First-principles data

trigonal SnSi7 (P3m1), uniaxial strain ε = -1.6% along [1-100] by DFT-r2SCAN -> near-Fermi-level density of states (DOS, window half-width ≈ 0.2 eV) 0.063 states/eV per atom, E_strained − E_unstrained 2.310 meV atom⁻¹, axial stress under uniaxial loading (tensile positive) -2.150 GPa
orthorhombic Hf4CN (Cmmm) by DFT-PBEsol -> near-Fermi-level density of states (DOS, window half-width ≈ 0.2 eV) 0.481 states/eV per atom, isotropic shear modulus μ (Hill approximation) 106.4 GPa, Young's modulus (Voigt–Reuss–Hill average) 270.4 GPa, orientationally averaged unscreened plasma frequency 4.097 eV, direction-averaged ρλ 14.04 10⁻¹⁶ Ω m², Poisson's ratio (Voigt–Reuss–Hill average) 0.270
A15 AuTa3 (Pm-3n), uniaxial strain ε = +1% along [001] by PBEsol+SOC -> near-Fermi-level density of states (DOS, window half-width ≈ 0.2 eV) 1.361 states/eV per atom
monoclinic Sn4Ni3 (C2/m) by AM05+SOC -> near-Fermi-level density of states (DOS, window half-width ≈ 0.2 eV) 0.420 states/eV per atom